Calculated properties

With r2SCAN+rVV10, we obtain for As2 Ge1 Sr2 (#14) a ΔE_hull of 23 meV atom⁻¹, an E_coh per atom of 3.87 eV per atom and a theoretical density of 4.82 g/cm³.